Simulation summary

G0W0@ωB97X-D3(BJ)//ωB97X-D3(BJ) gives gaseous ZnMe(SiH3) (name: methyl(silyl)zinc) a binding energy of occupied level 1, counted from the highest, with levels of like energy grouped of 9.2 eV.
G0W0@ωB97X-D3(BJ)//ωB97X-D3(BJ) predicts that gaseous SiH3(OEt) (name: ethoxysilane) has a binding energy of occupied level 1, counted from the highest, with levels of like energy grouped of 10.9 eV, a binding energy of occupied level 2, counted from the highest, with levels of like energy grouped of 11.6 eV, a binding energy of occupied level 3, counted from the highest, with levels of like energy grouped of 12.7 eV, a binding energy of occupied level 4, counted from the highest, with levels of like energy grouped of 12.7 eV, a binding energy of occupied level 5, counted from the highest, with levels of like energy grouped of 13.9 eV and a binding energy of occupied level 6, counted from the highest, with levels of like energy grouped of 14.9 eV.
G0W0@ωB97X-D3(BJ)//ωB97X-D3(BJ) predicts that gaseous InMe2Cl (name: chlorodimethylindium) has a binding energy of occupied level 1, counted from the highest, with levels of like energy grouped of 9.9 eV.
G0W0@ωB97X-D3(BJ)//ωB97X-D3(BJ) predicts that gaseous SnCl4(py) (name: tetrachloro(pyridine)tin) has a binding energy of occupied level 1, counted from the highest, with levels of like energy grouped of 10.8 eV.
G0W0@ωB97X-D3(BJ)//ωB97X-D3(BJ) predicts that gaseous Si(SiMe3)Cl2 (name: dichloro(trimethylsilyl)silicon) (remark: not checked against measurements) has a binding energy of occupied level 1, counted from the highest, with levels of like energy grouped of 8.0 eV, a binding energy of occupied level 2, counted from the highest, with levels of like energy grouped of 10.2 eV, a binding energy of occupied level 3, counted from the highest, with levels of like energy grouped of 10.7 eV, a binding energy of occupied level 4, counted from the highest, with levels of like energy grouped of 11.4 eV, a binding energy of occupied level 5, counted from the highest, with levels of like energy grouped of 11.5 eV and a binding energy of occupied level 6, counted from the highest, with levels of like energy grouped of 11.7 eV.
G0W0@ωB97X-D3(BJ)//ωB97X-D3(BJ) gives gaseous Mo(CO)2 (name: dicarbonylmolybdenum) (remark: not checked against measurements; a ground state's spin is unsure) a binding energy of occupied level 1, counted from the highest, with levels of like energy grouped of 7.1 eV, a binding energy of occupied level 2, counted from the highest, with levels of like energy grouped of 7.5 eV, a binding energy of occupied level 3, counted from the highest, with levels of like energy grouped of 7.8 eV, a binding energy of occupied level 4, counted from the highest, with levels of like energy grouped of 8.0 eV, a binding energy of occupied level 5, counted from the highest, with levels of like energy grouped of 8.3 eV and a binding energy of occupied level 6, counted from the highest, with levels of like energy grouped of 13.5 eV.
G0W0@ωB97X-D3(BJ)//ωB97X-D3(BJ) gives gaseous ZnMe(OH) (name: hydroxo(methyl)zinc) a binding energy of occupied level 1, counted from the highest, with levels of like energy grouped of 10.7 eV.
G0W0@ωB97X-D3(BJ)//ωB97X-D3(BJ) gives gaseous Sb(OEt) (name: ethoxoantimony) (remark: not checked against measurements) a binding energy of occupied level 1, counted from the highest, with levels of like energy grouped of 7.9 eV, a binding energy of occupied level 2, counted from the highest, with levels of like energy grouped of 8.3 eV, a binding energy of occupied level 3, counted from the highest, with levels of like energy grouped of 10.4 eV, a binding energy of occupied level 4, counted from the highest, with levels of like energy grouped of 10.6 eV, a binding energy of occupied level 5, counted from the highest, with levels of like energy grouped of 11.1 eV and a binding energy of occupied level 6, counted from the highest, with levels of like energy grouped of 13.0 eV.
G0W0@ωB97X-D3(BJ)//ωB97X-D3(BJ) predicts that gaseous Si(SiMe3)Cl3 (name: trichloro(trimethylsilyl)silane) has a binding energy of occupied level 1, counted from the highest, with levels of like energy grouped of 10.0 eV, a binding energy of occupied level 2, counted from the highest, with levels of like energy grouped of 11.5 eV, a binding energy of occupied level 3, counted from the highest, with levels of like energy grouped of 11.5 eV, a binding energy of occupied level 4, counted from the highest, with levels of like energy grouped of 11.9 eV, a binding energy of occupied level 5, counted from the highest, with levels of like energy grouped of 12.6 eV and a binding energy of occupied level 6, counted from the highest, with levels of like energy grouped of 13.2 eV.
G0W0@ωB97X-D3(BJ)//ωB97X-D3(BJ) gives gaseous BCl3(py) (name: trichloro(pyridine)boron) a binding energy of occupied level 1, counted from the highest, with levels of like energy grouped of 10.2 eV, a binding energy of occupied level 2, counted from the highest, with levels of like energy grouped of 10.6 eV, a binding energy of occupied level 3, counted from the highest, with levels of like energy grouped of 11.0 eV, a binding energy of occupied level 4, counted from the highest, with levels of like energy grouped of 11.3 eV, a binding energy of occupied level 5, counted from the highest, with levels of like energy grouped of 11.3 eV and a binding energy of occupied level 6, counted from the highest, with levels of like energy grouped of 12.1 eV.
G0W0@ωB97X-D3(BJ)//ωB97X-D3(BJ) predicts that gaseous SnMe3 (name: trimethyltin) (remark: not checked against measurements) has a binding energy of occupied level 1, counted from the highest, with levels of like energy grouped of 7.5 eV, a binding energy of occupied level 2, counted from the highest, with levels of like energy grouped of 9.9 eV, a binding energy of occupied level 3, counted from the highest, with levels of like energy grouped of 10.2 eV, a binding energy of occupied level 4, counted from the highest, with levels of like energy grouped of 13.8 eV, a binding energy of occupied level 5, counted from the highest, with levels of like energy grouped of 14.1 eV and a binding energy of occupied level 6, counted from the highest, with levels of like energy grouped of 14.4 eV.
G0W0@ωB97X-D3(BJ)//ωB97X-D3(BJ) gives gaseous AlF2 (name: aluminium difluoride) (remark: not checked against measurements) a binding energy of occupied level 1, counted from the highest, with levels of like energy grouped of 9.8 eV, a binding energy of occupied level 2, counted from the highest, with levels of like energy grouped of 15.1 eV, a binding energy of occupied level 3, counted from the highest, with levels of like energy grouped of 15.6 eV, a binding energy of occupied level 4, counted from the highest, with levels of like energy grouped of 16.2 eV, a binding energy of occupied level 5, counted from the highest, with levels of like energy grouped of 16.5 eV and a binding energy of occupied level 6, counted from the highest, with levels of like energy grouped of 17.3 eV.
G0W0@ωB97X-D3(BJ)//ωB97X-D3(BJ) predicts that gaseous TiH(NHMe)3 (name: hydridotris(methylamido)titanium) (remark: not checked against measurements) has a binding energy of occupied level 1, counted from the highest, with levels of like energy grouped of 9.0 eV, a binding energy of occupied level 2, counted from the highest, with levels of like energy grouped of 9.0 eV, a binding energy of occupied level 3, counted from the highest, with levels of like energy grouped of 9.5 eV, a binding energy of occupied level 4, counted from the highest, with levels of like energy grouped of 11.8 eV, a binding energy of occupied level 5, counted from the highest, with levels of like energy grouped of 11.8 eV and a binding energy of occupied level 6, counted from the highest, with levels of like energy grouped of 14.0 eV.
G0W0@ωB97X-D3(BJ)//ωB97X-D3(BJ) gives gaseous IrCl(NH2) (name: amidochloroiridium) (remark: not checked against measurements; a ground state's spin is unsure) a binding energy of occupied level 1, counted from the highest, with levels of like energy grouped of 8.9 eV, a binding energy of occupied level 2, counted from the highest, with levels of like energy grouped of 8.9 eV, a binding energy of occupied level 3, counted from the highest, with levels of like energy grouped of 9.2 eV, a binding energy of occupied level 4, counted from the highest, with levels of like energy grouped of 9.3 eV, a binding energy of occupied level 5, counted from the highest, with levels of like energy grouped of 9.4 eV and a binding energy of occupied level 6, counted from the highest, with levels of like energy grouped of 10.0 eV.
G0W0@ωB97X-D3(BJ)//ωB97X-D3(BJ) predicts that gaseous ReO(NMe2) (name: (dimethylamido)oxorhenium) (remark: not checked against measurements) has a binding energy of occupied level 1, counted from the highest, with levels of like energy grouped of 7.0 eV, a binding energy of occupied level 2, counted from the highest, with levels of like energy grouped of 8.2 eV, a binding energy of occupied level 3, counted from the highest, with levels of like energy grouped of 8.3 eV, a binding energy of occupied level 4, counted from the highest, with levels of like energy grouped of 8.7 eV, a binding energy of occupied level 5, counted from the highest, with levels of like energy grouped of 10.0 eV and a binding energy of occupied level 6, counted from the highest, with levels of like energy grouped of 10.5 eV.
G0W0@ωB97X-D3(BJ)//ωB97X-D3(BJ) predicts that gaseous GeBr2 (name: dibromogermylene) has a binding energy of occupied level 1, counted from the highest, with levels of like energy grouped of 9.9 eV, a binding energy of occupied level 2, counted from the highest, with levels of like energy grouped of 10.4 eV, a binding energy of occupied level 3, counted from the highest, with levels of like energy grouped of 10.8 eV, a binding energy of occupied level 4, counted from the highest, with levels of like energy grouped of 11.6 eV, a binding energy of occupied level 5, counted from the highest, with levels of like energy grouped of 11.9 eV and a binding energy of occupied level 6, counted from the highest, with levels of like energy grouped of 12.6 eV.